Calculated properties

| formula | space group | method | ρ [g cm⁻³] | energy of cohesion [eV per atom] |
|---|---|---|---|---|
| BaFeON | I212121 | r2SCAN+rVV10 | 5.87 | 5.07 |